First-principles data

Crystal  Space group  System  Method  Remark  Height of the crossing point above the initial-state minimum in the configuration coordinate diagram, hole capture at q = -2 [eV]
θ-Al2O3  C2/m  vacancy of Al, on the Al site with 4 O neighbours at a mean 1.77 Å, net spin 2 μB at charge -1 and 1 μB at charge -2, in a metastable form at charge -1  DD-r²SCAN  from an extrapolated curve; such barriers missed their lab check, and real ones can be far lower  0.26